wurtzite-structure GaN with 33.3% of its cation sites occupied by Lu, (0001) film, equibiaxial strain -3%, one SQS realization, cell contents Ga32Lu16N48 / r2SCAN+rVV10 / mean Ga charge state from Bader partitioning, positive for electron loss: 1.64 e / mean Lu charge state from Bader partitioning, positive for electron loss: 1.92 e / mean N charge state from Bader partitioning, positive for electron loss: -1.73 e
the aqueous cleavage of the B-O bond of BF2-OSi(OH)3 (a cluster model of borosilicate glass) by acid hydrolysis with H3O⁺, 3 further explicit waters, etchant at 1 mol/L, associative path / B3LYP-D4/C-PCM (remark: this method missed its lab check; rough, as its top isn't a saddle; a lower path may exist; probably too high, as the hydronium must stay beside the bond) / free energy rise between the two structures that determine the ωB97M-V barrier (25 °C): 38.4 kJ/mol
a-HfO2 with an OH site density of 6.7 sites/nm², reaction O-[C5H13O2Si]* + Hf(OtBu)4 → O-Hf(OtBu)3* + [C5H13O2Si]OtBu* (Hf(OtBu)4 = tetrakis(tert-butoxo)hafnium) at a full inhibitor layer of trimethoxy(propyl)silane (bound by Si(nPr)(OMe)3 + H* → SiC5H13O2* + CH4O; 2.5 per nm²), less one molecule per cell,, cell footprint 1.19 nm² / HSE06-D3(BJ)//r2SCAN+rVV10 (remark: not checked against measurements; one patch of a glass that a learned potential made) / reaction energy to the adsorbed products, relative to the separated reactants: 0.53 eV
Cl at the Σ11 (332)[1-10] symmetric tilt grain boundary in fcc Cu, substituting for Cu 2.4 Å from the boundary plane, one solute atom per 1.20 nm² / r²SCAN (remark: this method missed its lab check) / solute segregation energy, referenced to a substitutional site in bulk Cu (negative values favour segregation): -0.58 eV
thermal ALD of CuAl2 on Al-terminated θ-CuAl2(001) from Cu(dmap)2, then Al(CH3)3, then H2, doses: 10 Pa for 2 s then 100 Pa for 10 s then 100 Pa for 10 s, with 5 s purges, dmap: 1-dimethylamino-2-propoxide / a mean-field microkinetic model on RPBE//rev-vdW-DF2 (worse than guessing on published processes) (remark: this model missed its lab check; the precursor already loosens a ligand as it lands; the model has no sink for the precursor's carbon, so any that stays limits growth; saturation is unsure, as dense layers rebuild the surface; no growth of CuAl2, with solid Al2O3 favoured; that may be false, as this functional puts deposition too far uphill; the cycles swing, perhaps falsely, and their mean is taken) / net GPC (Al, 200 °C): -0.062 atoms/nm² / net GPC (Cu, 200 °C): -0.018 atoms/nm²
wurtzite-structure AlN with an overall cation-site In fraction of 8.33% and the dopants placed only in every other basal plane, unstrained single-domain Al44In4N48 supercell / HSE06 (remark: the same calculation in r2SCAN+rVV10 missed its lab check) / piezoelectric strain constant d33: 5.1 pm/V / piezoelectric strain constant d31: -2.2 pm/V / piezoelectric strain constant d15: -3.0 pm/V / effective d33,f of a film clamped by its substrate, along c: 3.85 pm/V
clean Ru(0001), reaction C4H7O* + H2 → butanal + H* at a full inhibitor layer of butanal (bound by butanal → C4H7O* + ½ H2; 3.8 per nm²), surface cell area 1.57 nm², p = 10 Pa / transition-state theory on r2SCAN+rVV10 (remark: this method missed its lab check on layers' densities and losses; includes a rearrangement of the surface; the adsorbed molecule has a nearly broken bond; the loss may only thin the layer; with estimated vibrations) / log10 of the site-normalized net reaction rate in s⁻¹ at 150 °C, with competing channels neglected: -2.6 / log10 of the site-normalized net reaction rate in s⁻¹ at 250 °C, with competing channels neglected: -0.5 / log10 of the site-normalized net reaction rate in s⁻¹ at 350 °C, with competing channels neglected: 0.9 / log10 of the site-normalized net reaction rate in s⁻¹ at 450 °C, with competing channels neglected: 1.8
In-Ga-Zn oxide (amorphous, 3:1:2 metal atomic ratio), O atom (bonded to 2 In and 1 Ga; 3.02 Å from the defect) at an O vacancy holding one H (charge +1; as H on metal; the missing O was bonded to 4 In; nearest metals In at 2.0 Å, In at 2.3 Å, In at 2.4 Å, In at 2.4 Å and In at 3.4 Å) / HSE06 on r2SCAN geometries (remark: such values missed their lab check; a learned potential made the glass; the structure isn't a minimum in HSE06; includes a lasting rearrangement of the glass) / ¹⁷O quadrupolar coupling constant C_Q: 4.70 MHz
amorphous InGaO_x (In/Ga = 3/1), H atom (of a hydroxyl; nearest O at 0.982 and 1.83 Å; its O has In at 2.15 Å (which has 5 O), In at 2.19 Å (5 O)) at interstitial H (charge -1; as a hydroxyl; nearest metals In at 2.7 Å, In at 2.7 Å, In at 2.7 Å, Ga at 2.8 Å and In at 3.2 Å) / LAK on r2SCAN geometries (remark: such values missed their lab check, which had only other elements; a learned potential made the glass; metals trap two of the electrons, and in HSE06 such forms are almost never as stable as charge +1; includes a lasting rearrangement of the glass) / quadrupolar coupling C_Q(²H): 0.240 MHz / EFG tensor asymmetry: 0.05
gas-phase reaction SiH2(NHtBu)2 + NH3 → SiH2(NH2)(NHtBu) + tBuNH2 / transition-state theory on r2SCAN-D4//PBE0-D3(BJ) (remark: not checked against measurements; the barrier from the reactants' complex may be much higher) / log10(k′/s⁻¹), with k′ the pseudo-first-order rate constant at 100 Pa co-reactant and 200 °C: -9.5 / log10(k′/s⁻¹), with k′ the pseudo-first-order rate constant at 100 Pa co-reactant and 300 °C: -7.6 / log10(k′/s⁻¹), with k′ the pseudo-first-order rate constant at 100 Pa co-reactant and 400 °C: -6.2
clean W(110), reaction Hf(NMe2)4 → Hf(NMe2)3* + NMe2* (Hf(NMe2)4 = tetrakis(dimethylamido)hafnium) at a full inhibitor layer of N,N-dimethylaniline (bound by PhNMe2 → C8H10N* + ½ H2; 2.0 per nm²), cell footprint 1.48 nm² / optB88-vdW//r2SCAN+rVV10 (remark: not checked against measurements; from a constrained structure, not a true saddle) / ΔETS (vs. separated reactants): 2.02 eV / activation barrier relative to the adsorbed state: 3.07 eV / ΔE‡ shift of the TS level by the inhibitor (inhibited − uninhibited, best site on each): 4.98 eV
*CCN → *C2 + *N on the Co/Si-terminated CoSi(100) facet / RPBE//rev-vdW-DF2 / activation barrier relative to the adsorbed reactant: 1.64 eV
Rh2Si (Pnma, No. 62) / RPBE + defect scattering theory (remark: not checked against measurements) / ρ0 per at.% excess Rh (dilute limit, Rh_Si antisites): 56.9 micro-ohm cm
m-ZrO2, S at the O position (S_O), on O bonded to 3 Zr at 2.09 Å on average, magnetization 0 μB per cell at charge +2 and 1 μB per cell at charge +1 / HSE06 + one-dimensional multiphonon theory (remark: it has rearranged away from the named sites; one charge is never the lowest (negative U); the host also self-traps holes; depends on where the coupling is taken; such values missed their lab check badly, and real capture can be far faster) / hole-capture cross section of the +1 charge state at room temperature, direct multiphonon process: 7.9e-18 cm² / hole-capture cross section of the +1 charge state at 150 K, direct multiphonon process: 1.2e-18 cm² / hole-capture cross section of the +1 charge state at 450 K, direct multiphonon process: 1.8e-17 cm² / hole capture coefficient Cp at room temperature by direct multiphonon capture, initial charge state +1: 5.1e-11 cm³/s / activation energy of the hole capture cross section near 300 K for charge state +1: 0.06 eV
α-cristobalite SiO2(101) with 4.9 single silanols per nm², reaction O-SiCl3* + H → O-SiCl2* + HCl (ligand's removal by a hydrogen atom; following O-H* + SiCl4 → O-SiCl3* + HCl; the grafted Si is bonded to one O of the surface), 1.63 nm² cell / HSE06-D3(BJ)//r2SCAN+rVV10 (remark: not checked against measurements) / Ea from the adsorbed state: 0.68 eV / relative energy of the transition state (zero = separated reactants): 0.64 eV / reverse barrier from the adsorbed products: 0.66 eV / energetic span of the reaction path, desorption included (largest rise from any state to a later one): 0.68 eV
Si(100)-(2×1), with one H on each dimer atom, etch step (*Si)2(*SiH)Si(CH3) + HF(g) → (*Si)2SiF(CH3) + *SiH2 (HF breaking the Si-Si dimer bond), 1.18 nm² cell / rev-vdW-DF2//r2SCAN+rVV10 (remark: not checked against measurements) / reactant adsorption energy (negative if bound): -0.17 eV / ΔE (separated reactants → product): -1.06 eV
w-Al0.67Sc0.33N:(Si,C) with Si substituting 2.08% of cations and C substituting 2.08% of anions, zero stress, single Al31Sc16SiCN47 SQS, monodomain state / HSE06 (remark: the same calculation in r2SCAN+rVV10 missed its lab check) / piezoelectric strain constant d33: 22.6 pm/V / piezoelectric strain constant d31: -8.1 pm/V / piezoelectric strain constant d15: -2.1 pm/V / effective d33,f of a film clamped by its substrate, along c: 12.27 pm/V
SiO2 on Si(001) (model 2), Si dangling bond (backed by three Si, a centre of the Pb family) near the interface, 1.2 Å into the Si from interface 2, total charge 0, reaction: Si-H + HF → Si-F + H2 / HISS (remark: one path at one site in one model; more than one step, with one saddle converged; not checked against measurements) / energy barrier from the initial state to the transition state: 1.76 eV
Al-terminated γ-TiAl(110) surface with adsorbed Al(N(CH3)2)(CH3)2 / optB88-vdW//rev-vdW-DF2 (remark: the same calculation in rev-vdW-DF2 missed its lab check; some starts fell apart, so it may be short-lived) / adsorption energy ΔE_ads (exothermic negative): -1.76 eV / energy of formation from Al(s), CH4(g), NH3(g) and H2(g): 0.85 eV
bare TiSi2(001) in the C54 phase, reaction [C2H6N]* + Ru(tmm)(CO)3 → [C2H6N]Ru(tmm)(CO)2* + CO (Ru(tmm)(CO)3 = tricarbonyl(trimethylenemethane)ruthenium) at a full inhibitor layer of bis(dimethylamino)dimethylsilane (bound by SiMe2(NMe2)2 → SiC4H12N* + C2H6N*; 1.3 per nm²), cell footprint 1.57 nm² / optB88-vdW//r2SCAN+rVV10 (remark: not checked against measurements; the slab has a lower form) / overall energy change of reaction from isolated reactants to isolated products: 1.90 eV
perovskite-type SrTiO3 in which barium replaces 3 of the strontium atoms in 4 formula units, lowest arrangement found, (001) film at +1% biaxial strain, space group Pmm2, pseudocubic axes a ≤ b / LDA (remark: not checked against measurements; for one orientation of the dopants) / lattice parameter a: 3.964 angstrom / unit-cell dimension b: 3.964 angstrom / unit-cell dimension c: 3.889 angstrom / volume per f.u.: 61.10 Å³ / ⟨B–X–B⟩ angle (B = octahedral cation, X = bridging anion): 173.7 degrees
H-transfer step from adsorbed CH3CH2CH2CH to the Co(0001) surface, CH3CH2CH2CH* → CH3CH2CH2C* + H* / RPBE//rev-vdW-DF2 (remark: not checked against measurements) / ΔE_rxn (species adsorbed separately): -0.49 eV
Pt3Sc2Si2 (Pbam, No. 55), r²SCAN meta-GGA geometry, axes labelled b, a, c from longest to shortest / r2SCAN + spin-orbit coupling / average Fermi velocity: 3.58 ×10⁵ m/s
an adlayer of tmeda on Ni/Si-terminated NiSi(010) (axes b < a < c), 1.16 nm² cell, tmeda: tetramethylethylenediamine / rev-vdW-DF2 (remark: not checked against measurements) / average E_ads at 1.7 adsorbates/nm², negative for exothermic adsorption: -1.11 eV / average E_ads at 2.6 adsorbates/nm², negative for exothermic adsorption: -1.02 eV